compound; space group; method; elastic stiffness coefficient c11 [GPa]; elastic stiffness coefficient c12 [GPa]; elastic stiffness coefficient c13 [GPa]; elastic stiffness coefficient c33 [GPa]; elastic stiffness coefficient c44 [GPa]
Na2TlPS4; I-42m, No. 121; MACE-MPA-0 (machine-learned potential); 44.62; 14.53; 15.80; 32.71; 7.65